DFT results

(021)-oriented Ta4Rh9Pt7 surface (space group Pm); r2SCAN; surface energy σ: 2.45 J/m²
Sr23ZnZr4O32 (space group Cm); r2SCAN; mass density: 4.73 g/cm3; energy relative to the most stable decomposition products: 41 meV per atom; cohesive energy per atom: 5.70 eV atom⁻¹
CuGeSiO5 (space group P2_1/m); r2SCAN+U+rVV10; largest atomic magnetic moment: 0.74 μB; saturation magnetisation μ_0M_s: 0.00 T; energy advantage of parallel spin alignment over the best alternative arrangement: -2 meV per magnetic atom
MgAl6SiAs8 (space group P-42m); r2SCAN; calculated band-gap energy: 1.74 eV
Zr8TiNbZn2Sb4 (space group I-42m); r2SCAN; atomic volume: 20.6 Å³ per atom
TiVMnFe (space group F-43m); r2SCAN; largest atomic magnetic moment: 2.40 μB; saturation magnetisation μ_0M_s: 0.23 T; magnitude of the spin polarization at the Fermi level: 8 %; energy advantage of parallel spin alignment over the best alternative arrangement: -17 meV per magnetic atom
(001)-oriented Cu2In2O5 surface (space group Pna2_1); r2SCAN+U+rVV10; surface energy σ: 1.49 J/m²
La3InO6 (space group Ia-3); r2SCAN; bulk elastic modulus: 122 GPa